Computed values

According to r2SCAN, ordered Hf0.2Ti0.8Mn (space group P4/mmm) has a unscreened plasma energy of free electrons of 4.34 eV, a least unscreened plasma energy over polarisations of 2.38 eV, a lowest plasmon of 9.68 eV, a sunlight absorbed by an opaque piece of 43 %, a daylight through a 10 nm film of 34 % and a width of hyperbolic range of 0.00 eV.

According to r2SCAN+rVV10, ordered CoSe0.5S1.5 (space group P-3m1) has a unscreened plasma energy of free electrons of 3.74 eV, a least unscreened plasma energy over polarisations of 2.93 eV, a lowest plasmon of 22.67 eV, a sunlight absorbed by an opaque piece of 46 %, a daylight through a 10 nm film of 28 % and a width of hyperbolic range of 0.00 eV.

According to r2SCAN, La2Au3ZnGa4 (space group P-4m2) has a unscreened plasma energy of free electrons of 4.95 eV, a least unscreened plasma energy over polarisations of 4.04 eV, a lowest plasmon of 13.13 eV, a plasmonic quality −ε1/ε2 at 633 nm of 0.10, a sunlight absorbed by an opaque piece of 39 % and a daylight through a 10 nm film of 27 %.

According to r2SCAN, Y2CuAuAl6 (space group P4mm) has a unscreened plasma energy of free electrons of 4.28 eV, a least unscreened plasma energy over polarisations of 3.40 eV, a lowest plasmon of 14.12 eV, a plasmonic quality −ε1/ε2 at 633 nm of 0.01, a sunlight absorbed by an opaque piece of 40 % and a daylight through a 10 nm film of 17 %.

According to r2SCAN, Sc2HfNbN4 (space group P2/m) has a unscreened plasma energy of free electrons of 5.83 eV, a least unscreened plasma energy over polarisations of 5.00 eV, a lowest plasmon of 2.62 eV, a width of clear window above plasmon of 0.00 eV, a plasmonic quality −ε1/ε2 at 633 nm of 1.7 and a sunlight absorbed by an opaque piece of 34 %.

According to r2SCAN, Pd2PtSn2 (space group Cmc21) has a unscreened plasma energy of free electrons of 4.83 eV, a least unscreened plasma energy over polarisations of 3.50 eV, a lowest plasmon of 14.28 eV, a plasmonic quality −ε1/ε2 at 633 nm of 0.12, a sunlight absorbed by an opaque piece of 40 % and a daylight through a 10 nm film of 23 %.

According to r2SCAN, Y2Pt4AgGe3 (space group P-4m2) has a unscreened plasma energy of free electrons of 3.86 eV, a least unscreened plasma energy over polarisations of 3.19 eV, a lowest plasmon of 15.40 eV, a plasmonic quality −ε1/ε2 at 633 nm of 0.31, a sunlight absorbed by an opaque piece of 43 % and a daylight through a 10 nm film of 41 %.

At the r2SCAN level, La4Ir7Ge6 (space group Im-3m) shows a unscreened plasma energy of free electrons of 2.50 eV, a lowest plasmon of 15.15 eV, a sunlight absorbed by an opaque piece of 51 %, a daylight through a 10 nm film of 17 % and a mean interband ε2 from 800 to 2500 nm of 17.

At the r2SCAN level, Pd4S (space group P-421c) shows a unscreened plasma energy of free electrons of 2.65 eV, a least unscreened plasma energy over polarisations of 2.09 eV, a plasmonic quality −ε1/ε2 at 633 nm of 0.01, a sunlight absorbed by an opaque piece of 45 %, a daylight through a 10 nm film of 32 % and a width of hyperbolic range of 0.00 eV.

At the r2SCAN level, CaCu3Al2 (space group Cmmm) shows a unscreened plasma energy of free electrons of 5.85 eV, a least unscreened plasma energy over polarisations of 5.42 eV, a lowest plasmon of 13.90 eV, a plasmonic quality −ε1/ε2 at 633 nm of 0.69, a sunlight absorbed by an opaque piece of 30 % and a daylight through a 10 nm film of 37 %.

At the r2SCAN level, ScPd6Ga (space group Cmmm) shows a unscreened plasma energy of free electrons of 3.83 eV, a least unscreened plasma energy over polarisations of 3.35 eV, a lowest plasmon of 9.42 eV, a sunlight absorbed by an opaque piece of 41 %, a daylight through a 10 nm film of 18 % and a width of hyperbolic range of 0.00 eV.

At the r2SCAN level, YSc3Se4 (space group Cmmm) shows a unscreened plasma energy of free electrons of 5.64 eV, a lowest plasmon of 2.57 eV, a width of clear window above plasmon of 0.00 eV, a plasmonic quality −ε1/ε2 at 633 nm of 1.5, a sunlight absorbed by an opaque piece of 36 % and a daylight through a 10 nm film of 77 %.

According to r2SCAN, TaAl (space group P21/m) has a unscreened plasma energy of free electrons of 4.39 eV, a least unscreened plasma energy over polarisations of 3.70 eV, a lowest plasmon of 18.52 eV, a sunlight absorbed by an opaque piece of 45 %, a daylight through a 10 nm film of 23 % and a width of hyperbolic range of 0.00 eV.

According to r2SCAN, La6Ru2Sn (space group C2/m) has a unscreened plasma energy of free electrons of 2.70 eV, a least unscreened plasma energy over polarisations of 2.39 eV, a lowest plasmon of 11.37 eV, a plasmonic quality −ε1/ε2 at 633 nm of 0.01, a sunlight absorbed by an opaque piece of 42 % and a daylight through a 10 nm film of 22 %.

At the r2SCAN level, NdGa2 (space group P6/mmm) shows a unscreened plasma energy of free electrons of 4.49 eV, a least unscreened plasma energy over polarisations of 4.01 eV, a lowest plasmon of 13.65 eV, a sunlight absorbed by an opaque piece of 51 %, a daylight through a 10 nm film of 26 % and a width of hyperbolic range of 0.00 eV.

According to r2SCAN, YPd2P2 (space group I4/mmm) has a unscreened plasma energy of free electrons of 4.50 eV, a least unscreened plasma energy over polarisations of 4.29 eV, a lowest plasmon of 16.15 eV, a sunlight absorbed by an opaque piece of 50 %, a daylight through a 10 nm film of 36 % and a width of hyperbolic range of 0.00 eV.